Simulation summary

DD-PBE0 on HSE06 geometries run on aluminum nitride, magnesium-zinc pair (Mg_{Al}–Zn_{Al}), charge +1, spin 3/2, about C1 symmetry, nucleus: Al with 4 N at 1.87 to 1.91 Å, 1.91 Å from the atom with the most spin (remark: the ground state is unsure) finished: ²⁷Al nuclear quadrupole coupling constant (NQCC) = 5.42 MHz, local spin population from Voronoi analysis = -0.003 electrons